First-principles data

Formula; Space group; Case; Functional; Remark; Result
Si(100)-(2×1), with one OH and one H on each dimer, and every OH on the same side of the row; -; "band of the Mo-O stretch of O bonded to Mo and Si (mixed with the Si-O stretch of O bonded to Mo and Si; motion of the slab's own bonds; one mode per cell) at the reacting site after the step O-H* + MoO2Cl2 → O-MoO2Cl* + HCl, 1.2 nm² cell"; GGA-PBEsol; the product may have lower forms; harmonic wavenumber 538 cm-1
monoclinic ZrO2; -; complex formed by interstitial hydrogen and an oxygen-site vacancy, charge +1, at a 3-fold site of O, C1 symmetry, local vibrational mode: the highest of 2; PBEsol at r2SCAN's lattice; the H fills the vacancy; harmonic wavenumber 1281 cm-1
α-Al2O3; R-3c; complex formed by interstitial hydrogen and a carbon atom occupying an oxygen lattice site, charge 0, C1 symmetry, local vibrational mode: the 2nd highest of 2, a bend or wag of H across its bond to C; r2SCAN meta-GGA; -; harmonic wavenumber 1187 cm-1
β-phase Si3N4 (0001) surface with areal densities of 6.0 NH2/nm² and 6.0 NH/nm²; -; band of the antisymmetric N-H stretch of NH2 bonded to Si (2 modes per cell) at the reacting site after the step N-H* + Hf(NMe2)4 → N-Hf(NMe2)3* + HNMe2, 1.5 nm² cell; rev-vdW-DF2; "such values missed their lab check in r2SCAN+rVV10; the product may have lower forms"; harmonic wavenumber (intensity-weighted mean) 3481 cm-1
α-quartz SiO2; P3_221; complex formed by interstitial hydrogen and a sulfur atom occupying an oxygen lattice site, charge +1, C1 symmetry, local vibrational mode: the 2nd highest of 2, a bend or wag of H across its bond to S, in a phonon gap; HSE06 at r2SCAN's lattice; "its lab check passed, but had no case like this; may lie within the host's longitudinal optical band"; harmonic wavenumber 885 cm-1
4H-SiC; P6_3mc; complex formed by a magnesium atom occupying a silicon lattice site and an arsenic atom occupying a silicon lattice site, 4H polytype, charge +1, Cs symmetry, local vibrational mode: the 3rd highest of 4, mostly of atoms other than the defect's Mg, in a phonon gap; RPBE at r2SCAN's lattice; its lab check passed, but had no case like this; harmonic wavenumber 657 cm-1
baddeleyite-type HfO2; -; complex formed by a tin atom occupying a hafnium lattice site and a carbon atom occupying an oxygen lattice site, charge +4, at a 3-fold site of O, C1 symmetry, local vibrational mode: the 3rd highest of 3, mostly of atoms other than the defect's C; r2SCAN meta-GGA; its lab check passed, but had no case like this; harmonic wavenumber 1087 cm-1
gaseous C2F; -; name: fluoroethynyl radical; ωB97X-D3(BJ); -; "harmonic wavenumber (mode 1 of 3 in ascending order) 165 cm-1; harmonic wavenumber (mode 2 of 3 in ascending order) 1050 cm-1; harmonic wavenumber (mode 3 of 3 in ascending order) 2016 cm-1"
gaseous PdO(OH)⁺; -; triplet, cation of: hydroxooxopalladium; ωB97X-D3(BJ); -; "harmonic wavenumber (mode 1 of 6 in ascending order) 114 cm-1; harmonic wavenumber (mode 2 of 6 in ascending order) 147 cm-1; harmonic wavenumber (mode 3 of 6 in ascending order) 326 cm-1; harmonic wavenumber (mode 4 of 6 in ascending order) 568 cm-1; harmonic wavenumber (mode 5 of 6 in ascending order) 642 cm-1; harmonic wavenumber (mode 6 of 6 in ascending order) 3662 cm-1"
diamond-cubic Ge; Fd-3m; interstitial H next to interstitial O, at the measured lattice, charge +1, C2 symmetry, local vibrational mode: the highest of 5, mainly a stretch of O-H; HSE06 hybrid DFT; -; harmonic wavenumber (64-site cell, one k-point) 3560 cm-1
adsorbate-free Ru(0001); -; band of the up-and-down vibration of H bonded to three Ru (one mode per cell) at the reacting site after the step N2H4 → NHNH2* + H* (N2H4 dissociates at a bond to H), 1.0 nm² cell; GGA-PBEsol; "such values missed their lab check in r2SCAN+rVV10; the product may have lower forms"; harmonic wavenumber 1130 cm-1
bixbyite In2O3; -; complex formed by interstitial hydrogen and a carbon atom occupying an oxygen lattice site, charge -1, C1 symmetry, local vibrational mode: the highest of 4, mainly a stretch of C-H; PBEsol at r2SCAN's lattice; -; harmonic wavenumber 2916 cm-1
gaseous GeCl2I⁺; -; singlet, cation of: dichloroiodogermyl radical; ωB97X-D3(BJ); -; "harmonic wavenumber (mode 1 of 6 in ascending order) 104 cm-1; harmonic wavenumber (mode 2 of 6 in ascending order) 135 cm-1; harmonic wavenumber (mode 3 of 6 in ascending order) 139 cm-1; harmonic wavenumber (mode 4 of 6 in ascending order) 293 cm-1; harmonic wavenumber (mode 5 of 6 in ascending order) 505 cm-1; harmonic wavenumber (mode 6 of 6 in ascending order) 544 cm-1"
clean Si0.5Ge0.5(001)-2×1; -; gain peak (mostly the Si-H stretch of SiH bonded to two Ge and Si) in the infrared difference spectrum (after less before, reacting groups only, field normal to the surface, 20 cm-1 line width) of the step SiH4(g) → SiH3* + H* (at the two atoms of one dimer (bare Si and bare Si)), 2.5 nm² cell; r2SCAN+rVV10; the product may have lower forms; harmonic wavenumber 2154 cm-1
gaseous PBr2; -; name: phosphorus dibromide; ωB97X-D3(BJ); -; "harmonic wavenumber (mode 1 of 3 in ascending order) 135 cm-1; harmonic wavenumber (mode 2 of 3 in ascending order) 435 cm-1; harmonic wavenumber (mode 3 of 3 in ascending order) 437 cm-1"
gaseous TiH3⁻; -; triplet, anion of: titanium trihydride; ωB97X-D3(BJ); -; "harmonic wavenumber (mode 1 of 6 in ascending order) 353 cm-1; harmonic wavenumber (mode 2 of 6 in ascending order) 486 cm-1; harmonic wavenumber (mode 3 of 6 in ascending order) 514 cm-1; harmonic wavenumber (mode 4 of 6 in ascending order) 1231 cm-1; harmonic wavenumber (mode 5 of 6 in ascending order) 1249 cm-1; harmonic wavenumber (mode 6 of 6 in ascending order) 1334 cm-1"
GaN(10-10) with all Ga on-top sites singly occupied by NH2 and all N on-top sites by H; -; "band of the Ga-N stretch of NH2 bonded to Ga (mixed with the antisymmetric Ga-N stretch of NH bonded to three Ga; skeletal bend at NH bonded to three Ga; 6 modes per cell), 1.0 nm² cell"; GGA-PBEsol; -; harmonic wavenumber (intensity-weighted mean) 596 cm-1
gaseous ZrCl2Br⁺; -; singlet, cation of: bromodichlorozirconium; ωB97X-D3(BJ); -; "harmonic wavenumber (mode 1 of 6 in ascending order) 79 cm-1; harmonic wavenumber (mode 2 of 6 in ascending order) 94 cm-1; harmonic wavenumber (mode 3 of 6 in ascending order) 109 cm-1; harmonic wavenumber (mode 4 of 6 in ascending order) 351 cm-1; harmonic wavenumber (mode 5 of 6 in ascending order) 473 cm-1; harmonic wavenumber (mode 6 of 6 in ascending order) 491 cm-1"
AlN(10-10) with all Al on-top sites singly occupied by NH2 and all N on-top sites by H; -; "band of the rock of CH3 bonded to N (mixed with the rock of CH3 bonded to C; the highest in wavenumber of 3 such; 3 modes per cell) at the reacting site after the step N-H* + Hf(NEtMe)4 → N-Hf(NEtMe)3* + HNEtMe, 0.9 nm² cell"; GGA-PBEsol; the product may have lower forms; harmonic wavenumber (intensity-weighted mean) 1197 cm-1
sphalerite ZnSe; -; aluminum atom occupying a zinc lattice site, charge +1, Td symmetry, local vibrational mode: the only one, 3-fold degenerate; RPBE at r2SCAN's lattice; -; harmonic wavenumber (64-site cell, one k-point) 354 cm-1
gaseous W(OH); -; name: hydroxotungsten; ωB97X-D3(BJ); a ground state's spin is unsure; "harmonic wavenumber (mode 1 of 3 in ascending order) 706 cm-1; harmonic wavenumber (mode 2 of 3 in ascending order) 764 cm-1; harmonic wavenumber (mode 3 of 3 in ascending order) 3775 cm-1"